Calculated properties

tetragonal Rb2TiClBr5 (space group I4mm); vdW-DF (remark: doubtful); effective mass of electrons: 2.39 m0
monoclinic CaTiGe2O7 (space group C2); PBEsol; effective mass of electrons: 2.36 m0
LaYCN2O2 (space group P3m1); HSE06; effective mass of electrons: 0.84 m0
orthorhombic AgGaSe2 (space group Ibam); PBEsol (remark: doubtful); effective mass of electrons: 0.38 m0
rhombohedral Mg2AlBiO6 (space group R3), -0.8% (0001) biaxial strain; PBEsol; effective mass of electrons: 0.38 m0
SrBi2TiO6 (space group R3), at 12 GPa; SG4 (remark: doubtful); effective mass of electrons: 0.83 m0
h-BN, (0001) in-plane biaxial strain of -4.5%, no out-of-plane cell relaxation; rev-vdW-DF2; effective mass of electrons: 0.54 m0
trigonal CaBiPO6 (space group P312); PBEsol; effective mass of electrons: 0.45 m0
NaInHfF6 (space group P312), +2% biaxial strain in the (10-10) plane; HSE06 (remark: doubtful); effective mass of electrons: 0.98 m0
beta-SnS (space group Cmcm), +2% biaxial strain in the (010) plane; r2SCAN; effective mass of electrons: 0.24 m0; vs measured: unstrained SnS (Pnma): electron mass 0.45 m_e (density-of-states, approximate)
tetragonal Nb9AsO25 (space group P4/n); PBEsol; effective mass of electrons: 0.95 m0
monoclinic ScY2AlGaN5 (space group Cm); BLYP (remark: doubtful); effective mass of electrons: 1.07 m0
monoclinic TaNbO5 (space group Pm), +1.6% (001) biaxial strain; PBEsol (remark: doubtful); effective mass of electrons: 0.43 m0
orthorhombic BaTiO3 (space group Amm2); LDA; effective mass of electrons: 0.79 m0; vs measured: BaTiO3 (P4mm): electron mass 6.5 m_e
Ga3Al5PAs7 (space group Pm), -1.6% uniaxial strain along [001]; r2SCAN; effective mass of electrons: 0.17 m0
tetragonal RaAgSH (space group P4/nmm); TASK; effective mass of electrons: 0.35 m0